| formula | symmetry | theory | remark | volume [Å³/atom] |
|---|---|---|---|---|
| Ge2O3 | R-3 | rev-vdW-DF2 | - | 14 |
| InGaAlN3 | I212121, #24 | MACE-MPA-0 (machine-learned potential) | doubtful: a label or description may not fit the structure that was computed | 13 |